[HSE06] rhombohedral BaTiO3 (R3m), Nb on Ti's site: nearest-neighbour Nb–O distance, charge state +1 = 1.91 angstrom, Nb dopant offset from the lattice site at q = +1 = 0.11 angstrom, nearest-neighbour Nb–O distance, charge state 0 = 1.92 angstrom, Nb dopant offset from the lattice site at q = 0 = 0.12 angstrom